{"formula": "HfCu2", "sg": "P6/mmm", "case": "(11-20) surface, 8.4 Å film", "xc": "HSE06 hybrid DFT", "calculated energy band gap [eV]": 0.00}